Formula  System  Functional  Remark  Distance of its centre of mass from the sheet's mid-plane [Å]  Lateral distance of its centre of mass from the defect's centre [Å]  Acute angle between the molecule's axis and the sheet's normal [degrees]  Bader charge of the molecule [e]  Shortest distance from the molecule's H to the sheet's Mo [Å]  Shortest distance from the molecule's H to the sheet's S [Å]
one H2 molecule on free-standing monolayer 1H-MoS2 with two S vacancies, one in each face and as close as they can be  in its physisorption well  r2SCAN+rVV10  the molecule can also react with the sheet  3.82  0.10  36  -0.01  3.83  3.53